Simulation summary

Compound & Case & Functional & Remark & log10 θ_mol,eq (fractional, non-reactive) at 250 °C \\
\hline
bare C54 TiSi2(001) surface & H2 adsorbed on a full inhibitor layer of aniline (bound by aniline → C6H6N* + H*; 4.5 per nm²), at a gas pressure of 10 Pa, in a 1.57 nm² simulation cell & transition-state theory on r2SCAN+rVV10 & this method missed its lab check on layers' densities and losses; the slab has a lower form & -9.0 \\
amorphous Si3N4 film surface with NH2 and NH site densities of 4.3 and 4.3 nm⁻², respectively & HfCl4 adsorbed on a full inhibitor layer of pinacolborane (bound by HBpin + H* → BC6H12O2* + H2; 1.7 per nm²), at a gas pressure of 10 Pa, in a 1.16 nm² simulation cell & transition-state theory on r2SCAN+rVV10 & not checked against measurements; one patch of a glass that a learned potential made; the slab has a lower form; with estimated vibrations & 0.0 \\
clean Ru(0001) surface & dimethylbis(methylcyclopentadienyl)hafnium adsorbed, at a gas pressure of 10 Pa, in a 1.57 nm² simulation cell & transition-state theory on r2SCAN+rVV10 & the adsorbed molecule has a nearly broken bond & 0.0 \\
clean W(110) surface & H2O adsorbed on a full inhibitor layer of butyltrihydroxysilane (bound by Si(nBu)(OH)3 → SiC4H11O3* + ½ H2; 5.4 per nm²), at a gas pressure of 10 Pa, in a 1.48 nm² simulation cell & transition-state theory on rev-vdW-DF2//r2SCAN+rVV10 & r2SCAN+rVV10 missed its lab check on layers' densities and losses; includes a rearrangement of the surface & -6.5 \\
a-HfO2:OH (6.7 per nm²) with O-Ru(dmpd)* from the O-H* + Ru(dmpd)2 → O-Ru(dmpd)* + Hdmpd step & H2 adsorbed, at a gas pressure of 10 Pa, in a 1.19 nm² simulation cell & transition-state theory on ωB97M-V//r2SCAN+rVV10 & not checked against measurements; one patch of a glass that a learned potential made; the precursor's own reaction is doubtful & -7.7 \\
bare Cu(111) & (1-ethyl-1,4-cyclohexadiene)(ethylbenzene)ruthenium adsorbed on a full inhibitor layer of pyridine (bound by pyridine → C5H4N* + ½ H2; 4.7 per nm²), 1.48 nm² cell, gas at 10 Pa & transition-state theory on optB88-vdW//r2SCAN+rVV10 & not checked against measurements; with estimated vibrations & -7.3 \\
amorphous Si2N2O functionalized with NH2 at 1.7/nm², OH at 3.4/nm² and NH at 3.4/nm² & bis(ethylcyclopentadienyl)ruthenium adsorbed on a full inhibitor layer of (dimethylamino)trimethylsilane (bound by SiMe3(NMe2) + H* → SiC3H9* + C2H7N; 2.5 per nm²), less one molecule per cell,, at a gas pressure of 10 Pa, in a 1.18 nm² simulation cell & transition-state theory on rev-vdW-DF2//r2SCAN+rVV10 & not checked against measurements; one patch of a glass that a learned potential made; the slab has a lower form; with estimated vibrations & -9.0 \\
(101)-oriented α-cristobalite SiO2 with surface Si–H species at an areal density of 4.9 nm⁻² & methoxo(methyl)bis(methylcyclopentadienyl)hafnium adsorbed, at a gas pressure of 10 Pa, in a 1.63 nm² simulation cell & transition-state theory on ωB97M-V//r2SCAN+rVV10 & not checked against measurements & -8.2 \\